First-principles data

With r²SCAN+SOC, we obtain for trigonal Au2Ca3 [P-3m1] a heat of formation of -0.7 eV atom⁻¹.
With HSE06, we obtain for trigonal HfW2Si2C5 [P3m1] a heat of formation of 0.3 eV atom⁻¹.
Calculations on Sc3Ag2 [P-3m1] with r²SCAN yield a heat of formation of -0.1 eV atom⁻¹.
With HSE06, we obtain for cubic NiPtV6 [Pm-3] a heat of formation of -0.3 eV atom⁻¹.
Calculations on orthorhombic LiNa2O9 [Imm2] with SevenNet-0 (machine-learned potential) (remark: doubtful: it relaxed to a cell whose proportions differ from the given one's by over 8%) yield a heat of formation of -0.6 eV atom⁻¹.
With N12, we obtain for rhombohedral Al3B2As4Sb [R3m] a heat of formation of 0.1 eV atom⁻¹.
With r²SCAN+SOC, we obtain for monoclinic MoWGeSi3 [Cm] (remark: doubtful: it includes the strain energy of another functional's geometry) a heat of formation of -0.3 eV atom⁻¹.
Calculations on trigonal Al2CuRh2 [P3m1] with PET-OMat-S (machine-learned potential) yield a heat of formation of -0.5 eV atom⁻¹.